| compound | symmetry | method | ν_H | speed of sound (longitudinal, polycrystalline) [km/s] | transverse sound velocity v_t of the polycrystalline aggregate [km/s] | Debye temperature derived from elastic moduli [K] |
|---|---|---|---|---|---|---|
| Hf3TaC4 | Pm-3m, #221 | r2SCAN | 0.195 | 6.522 | 4.015 | 575.5 |